First-principles data

When an O atom (bonded to 2 In and 1 Ga; 3.45 Å from the defect) at interstitial H (charge -1; as a hydroxyl; nearest metals Ga at 2.5 Å, In at 2.7 Å, In at 2.8 Å, In at 3.0 Å and Ga at 3.0 Å) in non-crystalline In–Ga–Zn oxide with [In]:[Ga]:[Zn] = 2:3:1 is calculated with DFT (r2SCAN) (remark: not checked against measurements; a learned potential made the glass; it may ionize in a larger cell; metals trap two of the electrons, and in HSE06 such forms are almost never as stable as charge +1; without the cell's charged background, about 0.2 eV higher per unit of positive charge; with the core hole its sign may differ), the O 1s binding energy shift without final-state effects, relative to the O average in the defect-free film is -0.37 eV and the initial-state ΔBE(O 1s) vs. the same atom without the defect is 0.02 eV.

When an O atom (bonded to 3 Ga; 2.79 Å from the defect) at an O vacancy (charge +2; the missing O was bonded to 3 Ga; nearest metals Ga at 1.8 Å, Ga at 2.0 Å, Ga at 2.4 Å, Ga at 3.2 Å and Ga at 3.2 Å) in amorphous Ga-Zn oxide (Ga:Zn = 5:1) is calculated with DFT (r2SCAN) (remark: not checked against measurements; a learned potential made the glass; without the cell's charged background, about 0.2 eV higher per unit of positive charge; with the core hole its sign may differ), the O 1s binding energy shift without final-state effects, relative to the O average in the defect-free film is 0.56 eV and the initial-state ΔBE(O 1s) vs. the same atom without the defect is 0.17 eV.

We ran DFT (r2SCAN) on an O atom (bonded to 2 In and 1 Zn; to 3 In and 1 Zn without the defect; 3.18 Å from the defect) at interstitial H (charge -1; as a hydroxyl; nearest metals Zn at 2.4 Å, Zn at 2.5 Å, In at 2.9 Å, Zn at 3.0 Å and In at 3.1 Å) in amorphous InZnO_x (In/Zn = 1/2) (remark: not checked against measurements; a learned potential made the glass; it may ionize in a larger cell; metals trap two of the electrons, and in HSE06 such forms are almost never as stable as charge +1; includes a lasting rearrangement of the glass; without the cell's charged background, about 0.2 eV higher per unit of positive charge; with the core hole its sign may differ) and found that its O 1s binding energy shift without final-state effects, relative to the O average in the defect-free film is -0.20 eV and its initial-state ΔBE(O 1s) vs. the same atom without the defect is -0.04 eV.

When an O atom (bonded to 4 In; 3.84 Å from the defect) at an O vacancy holding one H (charge +1; as H on metal; the missing O was bonded to 2 In and 2 Zn; nearest metals Zn at 1.9 Å, In at 2.0 Å, Zn at 2.3 Å, In at 2.4 Å and Ga at 3.4 Å) in a-InGaZnO₄ model prepared by cooling at 3 K/ps is calculated with DFT (r2SCAN) (remark: not checked against measurements; a learned potential made the glass; without the cell's charged background, about 0.2 eV higher per unit of positive charge; with the core hole its sign may differ), the O 1s binding energy shift without final-state effects, relative to the O average in the defect-free film is 0.45 eV and the initial-state ΔBE(O 1s) vs. the same atom without the defect is 0.04 eV.